Calculated properties

Sm:HfO<sub>2</sub> in the antipolar Pbca phase, 18.8 cation% Sm, with compensating V_O on 4.69% of O sites, unstressed, disorder represented by a single Hf<sub>26</sub>Sm<sub>6</sub>O<sub>61</sub> quasirandom cell | DFT-r2SCAN (remark: not checked against measurements; the polar phase is strongly distorted; a more distorted form of the stress-free antipolar phase is lower) | energy relative to the polar Pca21 phase 5.1 meV per formula unit